Calculated properties

1. BiLiTeO$_{6}$ (space group No. 74): DFT (PBEsol) effective mass of electrons 0.37 m₀
2. Ti2Ni2AlSb (space group R3m), +1.6% biaxial strain in the (0001) plane, other dimensions held: DFT (PBEsol) effective mass of electrons 0.86 m₀
3. GaAl$_{2}$As$_{3}$ (space group No. 119), +3% biaxial strain in the (110) plane, other dimensions held: DFT-LDA effective mass of electrons 0.06 m₀
4. GeSi2O6 (space group C2), -1.2% uniaxial strain along [001]: GLLB-SC effective mass of electrons 0.58 m₀
5. tetragonal perovskite PTO, -0.8% uniaxial strain along [110]: DFT (PBEsol) (remark: doubtful) effective mass of electrons 0.84 m₀
6. spinel Y2CdS4 (space group Fd-3m): DFT-LDA effective mass of electrons 0.21 m₀
7. La2Y3LuO9 (space group Cm), -3% biaxial strain in the (100) plane, other dimensions held: DFT (PBE) effective mass of electrons 1.11 m₀
8. MoLa$_{2}$O$_{6}$ (space group No. 121): PBEsol+U (remark: doubtful) effective mass of electrons 4.09 m₀